hexagonal AlRuTi in P-62m, No. 189; HSE; computed band gap: 0.00 eV
pyrochlore Ta<sub>2</sub>Cd<sub>2</sub>O<sub>7</sub>; GGA-PBEsol (remark: without LO-TO splitting); highest zone-center phonon frequency: 908 cm⁻¹
monoclinic Cu<sub>4</sub>Cs<sub>4</sub>Te<sub>3</sub>Se in Cm, No. 8, -3% [100] uniaxial strain; GGA-PBEsol; computed smallest direct gap: 1.438 eV
tetragonal ordered Mg<sub>0.4</sub>Cd<sub>0.6</sub>Se in I-4m2, No. 119; r²SCAN; static dielectric constant: 8.5
trigonal InSiCN in P3m1, No. 156; HSE (remark: without LO-TO splitting); highest zone-center phonon frequency: 829 cm⁻¹
monoclinic ZnCd<sub>2</sub> in C2/m, No. 12, cell parameters taken from Au<sub>2</sub>Zn; optB86b-vdW; computed band gap: 0.00 eV
monoclinic Bi<sub>2</sub>Sn<sub>2</sub>TeS<sub>4</sub> in Cm, No. 8; GGA-PBEsol; volume: 27.9 Å³ per atom
cubic Al<sub>2</sub>RuTi in F-43m, No. 216; PET-MAD-S 1.6 (machine-learned potential); shear modulus (Hill average): 60.05 GPa; Young's modulus (Hill average): 160.6 GPa; elastic constant C11: 196.7 GPa; elastic constant C12: 147.6 GPa; elastic constant C44: 107.6 GPa; Poisson's ratio (Hill average): 0.337
Cs2Rb6TeSe3 in Fmm2; SevenNet-0 (machine-learned potential); volume: 48.6 Å³ per atom
TaNiSi in F-43m, at 20 GPa; GGA-PBEsol; volume: 13.6 Å³ per atom
rhombohedral CoYH<sub>6</sub> in R-3m, No. 166; rVV10; mean electron effective mass: 0.71 electron masses
KLaS2 in P63/mmc; r2SCAN+D3(BJ)-ATM; static dielectric constant: 11.6
MgZn5O6 in P31m; PET-MAD-S 1.6+D3(BJ) (machine-learned potential); lowest optical phonon at the zone centre (negative if imaginary): 98.15 cm⁻¹; mean lattice thermal conductivity at 300 K: 30.61 W/(m K); lattice thermal conductivity across the c axis at 300 K: 28.49 W/(m K); lattice thermal conductivity along the c axis at 300 K: 34.85 W/(m K); mean lattice thermal conductivity at 300 K with a single isotope of each element: 33.69 W/(m K)
TlZrS2Cl in P21/m; GGA-PBEsol (remark: doubtful); mean electron effective mass: 0.82 electron masses
Mg3BeSe4 in P-43m; GGA-PBEsol; mean electronic relative permittivity: 5.135; mean lattice thermal conductivity at 300 K: 15.73 W/(m K); mean lattice thermal conductivity at 300 K with a single isotope of each element: 17.01 W/(m K); long-wavelength refractive index (mean over directions): 2.266; birefringence (extraordinary less ordinary index): 0.000
monoclinic SnPbS<sub>2</sub> in C2/m, No. 12; HSE; computed smallest direct gap: 0.199 eV
rhombohedral In<sub>5</sub>PAs<sub>2</sub>Sb<sub>2</sub> in R3m, No. 160; PET-MAD-S 1.6 (machine-learned potential); volume: 30.3 Å³ per atom
tetragonal Hg<sub>2</sub>Cd<sub>2</sub>BeSe<sub>5</sub> in I-4m2, No. 119; PET-OMat-S (machine-learned potential); elastic constant C44: 24.38 GPa; Poisson's ratio (Hill average): 0.333; longitudinal speed of sound in a polycrystal: 3.375 km/s; transverse speed of sound in a polycrystal: 1.687 km/s; elastic Debye temperature: 186.9 K
trigonal Zn<sub>2</sub>Cu<sub>2</sub>MgSr in P-3m1, No. 164; HSE; lowest optical phonon at the zone centre (negative if imaginary): 74.95 cm⁻¹
monoclinic Sn<sub>2</sub>Pd<sub>2</sub>Ba in C2/m, No. 12; AM05; density of states within about 0.2 eV of the Fermi level: 0.556 states/eV per atom
Hg3ZnS2Te2 in Pmm2, -2.4% biaxial strain in the (001) plane; PET-OMat-S+D3(BJ) (machine-learned potential); energy relative to the unstrained cell: 4.389 meV/atom; mean in-plane stress, positive in tension: -1.026 GPa
orthorhombic Pd<sub>2</sub>Ta in Immm, No. 71; r2SCAN+rVV10+SOC; density of states within about 0.2 eV of the Fermi level: 0.553 states/eV per atom; mean Fermi velocity: 5.265 10⁵ m/s
orthorhombic Y<sub>2</sub>ZnMg<sub>3</sub>Si<sub>4</sub> in Fmmm, No. 69; HSE; formation energy: -0.41 eV per atom
orthorhombic Zr<sub>4</sub>CN in Cmmm, No. 65; MS1; formation energy: -0.96 eV per atom